diamond-cubic Ge in Fd-3m, B on Ge's site next to S on Ge's site, net spin 0 μB at charge +1 and 1 μB at charge 0 by DD-r2SCAN (remark: from an extrapolated curve; such barriers missed their lab check, and real ones can be far lower) -> E<sub>b</sub>,p (classical, CC diagram, q = 0 before capture) 0.00 eV
interstitial O near the interface of amorphous HfO2 on amorphous Al2O3, 0.9 Å into the amorphous Al2O3 from interface 2, bonded to 2 O at charge +2, bonded to 2 Al + 2 Hf at charge -2 by HISS (remark: one site in one model; the defect moves or rebonds away from this site; not converged with the cell's size; the same calculation in HSE06 missed its lab check) -> Fermi level above the amorphous HfO<sub>2</sub> VBM at which charge states 0 and -2 have equal formation energy 2.15 eV
grain-boundary diffusion of Ta along the (11-21)[1-100] symmetric tilt boundary of hcp Ru by PBEsol (remark: the same calculation in r2SCAN missed its lab check) -> substitutional Ta energy relative to the most stable Ta site there 0.00 eV, relative stability of the Ta_Ru–V_Ru pair (energy above the most stable Ta state there) 1.82 eV
ZnMgO<sub>2</sub> in Pmc2<sub>1</sub>, #26, potassium incorporated on the magnesium sublattice (KMg), ordered phase of the alloy by DD-RSH-CAM (remark: a further charge may be stable; this method missed its lab check) -> most positive stable charge state 1 e, lower end of the stable charge-state range -1 e